Simulation summary

A substitutional gold impurity at the tantalum site in amorphous tantalum-oxygen (28.6 at.% Ta and 71.4 at.% O) (mean over sites) was studied in HSE (remark: this method missed its lab check; a learned potential made the glass), where its vertical level above valence band (charge -2 to -3) equals 4.80 eV, its vertical level below conduction band (charge -2 to -3) equals 0.08 eV, its vertical level above valence band (charge -3 to -2) equals 1.55 eV, its vertical level below conduction band (charge -3 to -2) equals 3.34 eV, its vertical level above valence band (charge -3 to -4) equals 4.45 eV and its vertical level below conduction band (charge -3 to -4) equals 0.43 eV.
An interstitial carbon atom in amorphous zirconium-oxygen (33.3 at.% Zr and 66.7 at.% O) (mean over sites) was studied in HSE (remark: this method missed its lab check; a learned potential made the glass; often inside a band), where its vertical level above valence band (charge +2 to +3) equals -0.03 eV and its vertical level below conduction band (charge +2 to +3) equals 5.24 eV.